Simulation summary

Q: What does r²SCAN+rVV10 give for the reaction MoO2Br* + H2 → MoHO2* + HBr on amorphous HfO2 with 6.7 OH per nm², carrying the product of O-H* + MoO2Br2 → O-MoO2Br* + HBr (1.19 nm² cell) (remark: one patch of a glass that a learned potential made)?
A: The d_TS(H–Br) of the bond formed in the reaction is 1.73 Å, the d_TS(Mo–H) of the bond formed in the reaction is 1.86 Å, the H-H distance at the transition state, for a bond that the reaction breaks is 0.96 Å, the d_TS(Mo–Br) of the bond cleaved in the reaction is 3.64 Å, the lower bound on the magnitude of the imaginary vibrational frequency at the transition state is 57 cm-1 and the zero-point energy difference between the transition state and the separated reactants is 0.11 eV.

Task: estimate the transition-state theory on optB88-vdW//r²SCAN+rVV10 result for dicarbonyl(cyclopentadienyl)(ethyl)ruthenium adsorbed on a full inhibitor layer of acetic acid (bound by AcOH + OH* → C2H3O2* + H2O; 3.4 per nm²), less one molecule per cell, on amorphous SiO2 film surface with an areal OH density of 4.1/nm² (surface cell area 1.45 nm², p = 10 Pa) (remark: not checked against measurements; one patch of a glass that a learned potential made; the slab has a lower form; with estimated vibrations).
Answer: log10 θ_mol,eq (fractional, non-reactive) at 250 °C -6.1